Simulation summary

With DFT-r2SCAN, we obtain for orthorhombic Ta$_{7}$Nb$_{5}$ [Cmmm] an absorption cross section per particle volume (C$_{abs}$/V) for a small sphere immersed in water, 400 to 700 nm of 16 μm²/μm³ and an absorption cross section per particle volume (C$_{abs}$/V) for a small sphere immersed in water, 700 to 1350 nm of 4.1 μm²/μm³.
With DFT-r2SCAN, we obtain for tetragonal Y$_{2}$Au$_{4}$CdIn [P4/mmm] an absorption cross section per particle volume (C$_{abs}$/V) for a small sphere immersed in water, 400 to 700 nm of 31 μm²/μm³ and an absorption cross section per particle volume (C$_{abs}$/V) for a small sphere immersed in water, 700 to 1350 nm of 3.1 μm²/μm³.
Calculations on orthorhombic LaCu$_{2}$Ga$_{5}$ [Immm] with DFT-r2SCAN yield an absorption cross section per particle volume (C$_{abs}$/V) for a small sphere immersed in water, 400 to 700 nm of 11 μm²/μm³ and an absorption cross section per particle volume (C$_{abs}$/V) for a small sphere immersed in water, 700 to 1350 nm of 3.4 μm²/μm³.
With DFT-r2SCAN, we obtain for BaZnIn [P-6m2] an absorption cross section per particle volume (C$_{abs}$/V) for a small sphere immersed in water, 400 to 700 nm of 22 μm²/μm³ and an absorption cross section per particle volume (C$_{abs}$/V) for a small sphere immersed in water, 700 to 1350 nm of 8.6 μm²/μm³.
With r²SCAN+rVV10, we obtain for rhombohedral Ba$_{2}$AgGa [R3m] an absorption cross section per particle volume (C$_{abs}$/V) for a small sphere immersed in water, 400 to 700 nm of 46 μm²/μm³ and an absorption cross section per particle volume (C$_{abs}$/V) for a small sphere immersed in water, 700 to 1350 nm of 6.7 μm²/μm³.
Calculations on Sc16O15 [R-3m] with DFT-r2SCAN yield an absorption cross section per particle volume (C$_{abs}$/V) for a small sphere immersed in water, 400 to 700 nm of 67 μm²/μm³ and an absorption cross section per particle volume (C$_{abs}$/V) for a small sphere immersed in water, 700 to 1350 nm of 2.1 μm²/μm³.
Calculations on hexagonal iridium trioxide (IrO$_{3}$) [P6$_{3}$22] with DFT-r2SCAN yield an absorption cross section per particle volume (C$_{abs}$/V) for a small sphere immersed in water, 400 to 700 nm of 26 μm²/μm³ and an absorption cross section per particle volume (C$_{abs}$/V) for a small sphere immersed in water, 700 to 1350 nm of 6.9 μm²/μm³.
Calculations on orthorhombic Zr$_{2}$Cr$_{4}$Si$_{5}$ [Ibam] with DFT-r2SCAN yield an absorption cross section per particle volume (C$_{abs}$/V) for a small sphere immersed in water, 400 to 700 nm of 12 μm²/μm³ and an absorption cross section per particle volume (C$_{abs}$/V) for a small sphere immersed in water, 700 to 1350 nm of 4.5 μm²/μm³.
With DFT-r2SCAN, we obtain for hexagonal Hf$_{2}$IrAl$_{3}$ [P6$_{3}$/mmc] an absorption cross section per particle volume (C$_{abs}$/V) for a small sphere immersed in water, 400 to 700 nm of 14 μm²/μm³ and an absorption cross section per particle volume (C$_{abs}$/V) for a small sphere immersed in water, 700 to 1350 nm of 5.1 μm²/μm³.
With DFT-r2SCAN, we obtain for orthorhombic Ta$_{3}$Mo$_{2}$Rh [Cmmm] an absorption cross section per particle volume (C$_{abs}$/V) for a small sphere immersed in water, 400 to 700 nm of 10 μm²/μm³ and an absorption cross section per particle volume (C$_{abs}$/V) for a small sphere immersed in water, 700 to 1350 nm of 3.1 μm²/μm³.
Calculations on cubic RuIr$_{3}$ [Pm-3m] with DFT-r2SCAN yield an absorption cross section per particle volume (C$_{abs}$/V) for a small sphere immersed in water, 400 to 700 nm of 6.7 μm²/μm³ and an absorption cross section per particle volume (C$_{abs}$/V) for a small sphere immersed in water, 700 to 1350 nm of 2.0 μm²/μm³.
With DFT-r2SCAN, we obtain for tetragonal BaCaLa$_{2}$Ni [P4/mmm] an absorption cross section per particle volume (C$_{abs}$/V) for a small sphere immersed in water, 400 to 700 nm of 25 μm²/μm³ and an absorption cross section per particle volume (C$_{abs}$/V) for a small sphere immersed in water, 700 to 1350 nm of 6.6 μm²/μm³.
With DFT-r2SCAN, we obtain for Na3Hg2 [P42/mnm] an absorption cross section per particle volume (C$_{abs}$/V) for a small sphere immersed in water, 400 to 700 nm of 48 μm²/μm³ and an absorption cross section per particle volume (C$_{abs}$/V) for a small sphere immersed in water, 700 to 1350 nm of 4.6 μm²/μm³.
Calculations on orthorhombic Pd$_{6}$Au$_{5}$In [Immm] with DFT-r2SCAN yield an absorption cross section per particle volume (C$_{abs}$/V) for a small sphere immersed in water, 400 to 700 nm of 20 μm²/μm³ and an absorption cross section per particle volume (C$_{abs}$/V) for a small sphere immersed in water, 700 to 1350 nm of 5.0 μm²/μm³.
With DFT-r2SCAN, we obtain for tetragonal triiron aluminide (Fe$_{3}$Al) [I4/mmm] an absorption cross section per particle volume (C$_{abs}$/V) for a small sphere immersed in water, 400 to 700 nm of 16 μm²/μm³ and an absorption cross section per particle volume (C$_{abs}$/V) for a small sphere immersed in water, 700 to 1350 nm of 6.8 μm²/μm³.
Calculations on La2PdAgSb4 [P-4m2] with r²SCAN+rVV10 yield an absorption cross section per particle volume (C$_{abs}$/V) for a small sphere immersed in water, 400 to 700 nm of 17 μm²/μm³ and an absorption cross section per particle volume (C$_{abs}$/V) for a small sphere immersed in water, 700 to 1350 nm of 8.7 μm²/μm³.
With DFT-r2SCAN, we obtain for orthorhombic YCuAl [Pnma] an absorption cross section per particle volume (C$_{abs}$/V) for a small sphere immersed in water, 400 to 700 nm of 23 μm²/μm³ and an absorption cross section per particle volume (C$_{abs}$/V) for a small sphere immersed in water, 700 to 1350 nm of 5.7 μm²/μm³.
Calculations on rhombohedral CaScAu$_{4}$Al$_{2}$ [R-3m] with DFT-r2SCAN yield an absorption cross section per particle volume (C$_{abs}$/V) for a small sphere immersed in water, 400 to 700 nm of 27 μm²/μm³ and an absorption cross section per particle volume (C$_{abs}$/V) for a small sphere immersed in water, 700 to 1350 nm of 4.1 μm²/μm³.
With r²SCAN+rVV10, we obtain for tetragonal BaSrAu [I4mm] an absorption cross section per particle volume (C$_{abs}$/V) for a small sphere immersed in water, 400 to 700 nm of 45 μm²/μm³ and an absorption cross section per particle volume (C$_{abs}$/V) for a small sphere immersed in water, 700 to 1350 nm of 6.8 μm²/μm³.
With DFT-r2SCAN, we obtain for Ag7Zn2GaSn2 [Cmmm] an absorption cross section per particle volume (C$_{abs}$/V) for a small sphere immersed in water, 400 to 700 nm of 16 μm²/μm³ and an absorption cross section per particle volume (C$_{abs}$/V) for a small sphere immersed in water, 700 to 1350 nm of 2.2 μm²/μm³.
Calculations on tetragonal LaPdPtGa$_{2}$ [P4/nmm] with DFT-r2SCAN yield an absorption cross section per particle volume (C$_{abs}$/V) for a small sphere immersed in water, 400 to 700 nm of 25 μm²/μm³ and an absorption cross section per particle volume (C$_{abs}$/V) for a small sphere immersed in water, 700 to 1350 nm of 5.6 μm²/μm³.
With DFT-r2SCAN, we obtain for tetragonal Sc$_{2}$MoAg [P4/mmm] an absorption cross section per particle volume (C$_{abs}$/V) for a small sphere immersed in water, 400 to 700 nm of 17 μm²/μm³ and an absorption cross section per particle volume (C$_{abs}$/V) for a small sphere immersed in water, 700 to 1350 nm of 6.5 μm²/μm³.
With DFT-r2SCAN, we obtain for trigonal Ti$_{2}$Rh$_{3}$Al [P-3m1] an absorption cross section per particle volume (C$_{abs}$/V) for a small sphere immersed in water, 400 to 700 nm of 10 μm²/μm³ and an absorption cross section per particle volume (C$_{abs}$/V) for a small sphere immersed in water, 700 to 1350 nm of 5.6 μm²/μm³.
Calculations on Sr2RhPdBi4 [Amm2] with r²SCAN+rVV10 yield an absorption cross section per particle volume (C$_{abs}$/V) for a small sphere immersed in water, 400 to 700 nm of 21 μm²/μm³ and an absorption cross section per particle volume (C$_{abs}$/V) for a small sphere immersed in water, 700 to 1350 nm of 6.9 μm²/μm³.